Calculated properties

compound & system & method & remark & d_min(Zr–Cl) [Å] & maximum bond distance r_max(Zr–Cl) [Å] & shortest adsorbate–surface Zr–O distance [Å] & maximum Zr–O bond distance to the substrate [Å] & perpendicular height above the outermost heavy atom of the adsorbate-free substrate [Å] \\
\hline
clean m-HfO₂(001) & Zr atom (bonded to 4 Cl, and to 2 O of the surface) of intact adsorbed ZrCl4, surface coverage 0.95 nm⁻² & r²SCAN+rVV10 & the surface is metastable, as it has a lower form; partly dissociated, with a bond stretched by over 18%; a bond of the surface opens & 2.37 & 2.76 & 2.00 & 2.01 & 1.5 \\